Q: What does PBE+D3(BJ) give for ordered Al0.25Ga0.75N in Pmm2, #25?
A: The volume is 15 Å³/atom.